DFT results

r2SCAN+rVV10 run on hexagonal TlLaSe2 (P6_3/mmc, hexagonal) finished: Se 4p orbital occupancy per atom = 4.6, centroid of the occupied Se 4p PDOS (E_VBM = 0) = -1.93 eV
DFT (r2SCAN) run on trigonal ThScZn2Ga2 (P-3m1, trigonal) finished: main component Vzz of the EFG tensor at Ga = 3.55 ×10²¹ V/m², gallium electric field gradient (EFG) asymmetry parameter = 0.00, magnitude of e²qQ/h at the Ga site = 14.7 MHz, Ga NQR frequency ν_NQR (highest line) = 7.34 MHz